DFT results

formula & symmetry & case & theory & result \\
\hline
Nb2Ta2AlGa & P-6m2 & 1 + 1 superlattice & r2SCAN+rVV10 & mean density of states in a window of roughly ±0.4 eV centred on E$_F$ 0.675 states/eV per atom \\
MoMnFeGa & F-43m & - & GGA-PBEsol & cell length a 5.794 Å; density ρ 9.439 g/cm3; ⟨d$_{NN}$⟩ 2.509 Å; mean interatomic distance between iron and its 8 nearest neighbouring atoms 2.509 Å \\